DFT results

## orthorhombic intermetallic VPd3Au2 (space group Cmmm)
r²SCAN results
remark: not the ground state
enthalpy of formation: -0.23 eV per atom

## Hf4GaSi (space group I422)
vdW-DF-cx results
remark: doubtful: it includes the strain energy of another functional's geometry
enthalpy of formation: -0.59 eV per atom

## hexagonal ordered Mo0.4W0.6N (space group P-6m2)
PBEsol results
enthalpy of formation: -0.38 eV per atom

## Ti3MoIn2 (space group P4/mmm)
r2SCAN+SOC results
enthalpy of formation: -0.28 eV per atom

## monoclinic Li2CaLa3Co3Cu3 (space group C2)
LDA results
remark: doubtful: it includes the strain energy of another functional's geometry
enthalpy of formation: 0.04 eV per atom

## tetragonal hafnium zirconium titanium nitride (Hf3ZrTi2N6) (space group P4/mmm)
HSE06 results
enthalpy of formation: -1.76 eV per atom

## TiRhPt (space group P63/mmc)
r²SCAN results
enthalpy of formation: -0.87 eV per atom

## trigonal ordered In0.5Al0.5Sb (space group P3m1)
PET-OMAD-S (machine-learned potential) results
enthalpy of formation: -0.08 eV per atom

## RbCdIrI2Br2Cl2 (space group P1)
r²SCAN results
enthalpy of formation: -1.08 eV per atom

## tetragonal Zr3C2N (space group I4/mmm)
optB86b-vdW results
enthalpy of formation: -1.36 eV per atom

## rhombohedral calcium zinc bromide (CaZnBr2) (space group R-3m)
HSE06 results
enthalpy of formation: -1.44 eV per atom

## Ca2Ta2O7 (space group C2/m)
SevenNet-0 (machine-learned potential) results
enthalpy of formation: -3.08 eV per atom

## rhombohedral Sn3S2SeTe3 (space group R3)
rVV10 results
enthalpy of formation: -0.19 eV per atom

## Pt2Cd3 (space group P-3m1)
PET-OMat-S (machine-learned potential) results
enthalpy of formation: -0.26 eV per atom

## Ag2Cu2TiSe4 (space group I-42m)
vdW-DF-C09 results
remark: doubtful: it includes the strain energy of another functional's geometry
enthalpy of formation: -0.35 eV per atom

## orthorhombic Hf2SiN (space group Immm)
PBEsol results
enthalpy of formation: -0.60 eV per atom

## Rb3LaBr6 (space group R-3)
LDA results
enthalpy of formation: -2.10 eV per atom

## rhombohedral copper cadmium zinc selenide (CuCdZn5Se7) (space group R3m)
PBEsol results
enthalpy of formation: -0.55 eV per atom

## monoclinic ZrWGe2Si2 (space group C2/m)
HSE06 results
remark: doubtful: it includes the strain energy of another functional's geometry
enthalpy of formation: -0.22 eV per atom

## cubic silver palladium phosphide (AgPdP) (space group F-43m)
rMS-RPBEl results
enthalpy of formation: -0.02 eV per atom

## Hf3Zn2CdGa6 (space group C2/m)
r2SCAN+D3(BJ)-ATM results
enthalpy of formation: -0.38 eV per atom

## tetragonal intermetallic Sc4HfAg (space group P4/mmm)
vdW-DF2 results
enthalpy of formation: -0.05 eV per atom

## tetragonal calcium gold copper germanide (CaAuCuGe2) (space group I-4m2)
HSE06 results
enthalpy of formation: -0.41 eV per atom

## cubic lanthanum yttrium oxide (La3YO) (space group Pm-3m)
LDA results
enthalpy of formation: -1.26 eV per atom